First-principles data

[DFT-r2SCAN] beta-HGaO2 (Pmn21), Sn substituting for Ga, 1 in 8: energy of substitution = 3.1 eV
[DFT-PBEsol] WSSe, sheet (remark: doubtful): electron affinity = 4.0 eV
[DFT-PBE] open-framework elemental silicon (Si24), neutral vacancy (site 3 of 3), 60-atom cell, μi = μi(pure element) (remark: doubtful: it includes the strain energy of another functional's geometry): energy of formation = 3.0 eV
[DFT-PBEsol] CoPdGe (P4/nmm), (100) facet, slab thickness = 5.4 Å: work function Φ = 4.7 eV